{"formula": "Sc4Rh2PdZn", "sg": "R-3m", "case": "neutral Pd_Rh center, supercell size: 32 atoms", "xc": "DFT (r2SCAN)", "D(E) averaged from about 0.4 eV below to about 0.4 eV above E_F [states/eV per atom]": 0.560}
{"formula": "famatinite Cu3SbS4", "case": "N_S center, doped with 25% nitrogen", "xc": "optB88-vdW", "D(E) averaged from about 0.4 eV below to about 0.4 eV above E_F [states/eV per atom]": 0.530}